Crystal & Space group & Functional & Remark & Enthalpy of formation [eV atom⁻¹] \\
\hline
ScBN2 & Cmm2 & LDA & doubtful: it includes the strain energy of another functional's geometry & -0.85 \\